DFT (LDA) gives PdTe$_{5}$ [P2/m, monoclinic] an electronic DOS in a window of about ±0.4 eV centered on the Fermi energy of 0.461 states/eV per atom. DFT-PBEsol predicts that ordered KCuSe$_{0.25}$S$_{0.75}$ [Imm2, orthorhombic] (biaxially strained by +2.4% in the (010) plane) has an energy difference ΔE with respect to the unstrained lattice of 11.24 meV/atom and a direction-averaged in-plane stress σ$_{ip}$ (positive for tension) of 3.286 GPa. DSH gives CuScCl4 [I-4] (on the lattice of CuInCl4) a calculated direct band gap of 6.556 eV. DFT-PBEsol predicts that Ba$_{3}$O$_{9}$Sc$_{4}$ [R$\bar{3}$, rhombohedral] has an elastic-constant Debye temperature T$_{D}$ of 479.7 K. DFT-r2SCAN predicts that GeO$_{3}$Zn [P$\bar{1}$, triclinic] has a ρ$_{calc}$ of 4.527 g/cm3, a mean nearest-neighbour distance of 1.802 Å, a cell parameter a of 5.250 Å, a cell length b of 5.415 Å, a lattice parameter c of 5.806 Å and a mean distance d$_{avg}$ of the 5 nearest atoms from the Ge site of 1.848 Å. r2SCANh predicts that ordered Cd$_{0.75}$Zn$_{0.25}$Te [P$\bar{4}$3m, cubic] has a calculated band gap of 1.79 eV. DFT-PBEsol predicts that Al$_{3}$Cu [Pm$\bar{3}$m, cubic] has an intrinsic resistivity at 300 K of 4.9 μΩ cm. DFT-PBEsol gives GeO$_{6}$SiSn [P312, trigonal] (biaxially strained by -4.5% in the (0001) plane) a calculated direct band gap of 3.119 eV. DFT-r2SCAN gives Ba$_{2}$O$_{6}$SnTa [P4/mmm, tetragonal] (uniaxial strain ε = +0.75% along [110]) (remark: without LO-TO splitting) a highest phonon wavenumber at q = 0 (without LO–TO splitting) of 639 cm⁻¹. DFT-r2SCAN predicts that K$_{2}$Mg$_{2}$SnTe$_{4}$ [C2/m, monoclinic] has a min. optical phonon freq. at Γ (imag. as negative) of 20.78 cm⁻¹. DFT-r2SCAN predicts that CCu$_{3}$In [Pm$\bar{3}$m, cubic] (keeping the Ni$_{3}$InC lattice) (remark: without LO-TO splitting) has a highest phonon wavenumber at q = 0 (without LO–TO splitting) of 687 cm⁻¹. rVV10 gives Hf$_{2}$I$_{6}$O$_{3}$Th [Cm, monoclinic] a conduction-band effective mass of 0.52 m_e. AM05 gives PdPtRuTi [Pmmm, orthorhombic] a ΔH$_{f}$ of -0.57 eV/atom. r2SCAN-L predicts that AsBaK [F$\bar{4}$3m, cubic] has a conduction-band effective mass of 0.25 m_e. PET-MAD-S 1.6 (machine-learned potential) predicts that ordered SnS$_{0.25}$Se$_{0.5}$Te$_{0.25}$ [P4mm, tetragonal] (remark: without LO-TO splitting) has a highest phonon wavenumber at q = 0 (without LO–TO splitting) of 223 cm⁻¹. DFT (LDA) predicts that BeZnSe2 [P-4m2] (remark: doubtful: it includes the strain energy of another functional's geometry) has a mixing energy relative to ZnSe and BeSe in the F$\bar{4}$3m structure of 8.831 meV/atom. GFN1-xTB (tight binding) gives B$_{2}$NP [I$\bar{4}$2d, tetragonal] (uniaxial strain ε = +2% along [100]) a V/N of 8.8 Å³ per atom. PBEsol+U predicts that Cd$_{2}$PbSe$_{4}$Zn [I$\bar{4}$2m, tetragonal] has a V/N of 28.5 Å³ per atom. r2SCAN+rVV10 predicts that ordered Sn$_{0.2}$Ge$_{0.4}$Si$_{0.4}$ [R3m, rhombohedral] has a V/N of 23.7 Å³ per atom. DFT-r2SCAN predicts that Cs2SnBr2Cl2I2 [Fmmm] has a ΔH$_{f}$ of -1.52 eV/atom. MACE-MPA-0+D3(BJ) (machine-learned potential) predicts that Mg3HfTi2Ir3Ga3 [Imm2] has a B$_{0}$ of 187 GPa. DFT-r2SCAN gives BeS$_{3}$TeZn$_{3}$ [P3m1, trigonal] an orientationally averaged effective hole mass (harmonic average) of 0.319 m_e. MS1 predicts that C$_{2}$CsO$_{2}$ [C2/m, monoclinic] (uniaxial strain ε = +1.2% along [010]) (remark: doubtful: it relaxed to a cell whose proportions differ from the given one's by over 8%) has a V/N of 20.1 Å³ per atom. DFT (LDA) predicts that Cd2GeSiAs4 [I-42m] has an electronic DOS in a window of about ±0.4 eV centered on the Fermi energy of 0.219 states/eV per atom and a highest Gamma-point phonon wavenumber of the calculated cell of 375.2 cm⁻¹. AM05+SOC gives full-Heusler InNi$_{2}$Sc an electronic DOS in a window of about ±0.2 eV centered on the Fermi energy of 0.609 states/eV per atom and a mean magnitude of the group velocity on the Fermi surface of 4.886 10⁵ m/s. PET-MAD-S 1.6+D3(BJ) (machine-learned potential) gives Al$_{4}$Ga$_{2}$P$_{3}$Sb$_{3}$ [P$\bar{4}$m2, tetragonal] a ΔH$_{f}$ of -0.36 eV/atom. r2SCAN+D3(BJ) gives AlGa$_{2}$O$_{7}$Sb [Cm, monoclinic] (remark: doubtful: it includes the strain energy of another functional's geometry) a ΔH$_{f}$ of -2.02 eV/atom. DD-r2SCANH gives wolframite InO$_{4}$Ta (shear strain of +4.5% between the [100] and [010] directions) a calculated band gap of 6.21 eV. MACE-MPA-0 (machine-learned potential) gives NiO$_{2}$Pd [R$\bar{3}$m, rhombohedral] (biaxially strained by +1% in the (0001) plane) (remark: without LO-TO splitting) a highest phonon wavenumber at q = 0 (without LO–TO splitting) of 529 cm⁻¹. DFT-PBEsol predicts that CaInLi$_{2}$S$_{4}$ [I$\bar{4}$2m, tetragonal] (remark: without LO-TO splitting) has a highest phonon wavenumber at q = 0 (without LO–TO splitting) of 424 cm⁻¹. DFT-r2SCAN gives CuTiP2 [P4/nmm] (on the lattice of CuZrP2) (remark: doubtful: the average over energy may be far from the value at the Fermi level itself, and can even change the other way) an electronic DOS in a window of about ±0.2 eV centered on the Fermi energy of 0.379 states/eV per atom. DFT-PBEsol predicts that AsBi$_{3}$GaIn$_{3}$ [R3m, rhombohedral] has a second-order elastic constant C$_{44}$ of 14.92 GPa, a VRH Poisson's ratio of 0.331, a longitudinal sound velocity v$_{l}$ (polycrystalline) of 2.980 km/s, a transverse sound velocity v$_{t}$ of the polycrystalline aggregate of 1.496 km/s and an elastic-constant Debye temperature T$_{D}$ of 154.5 K.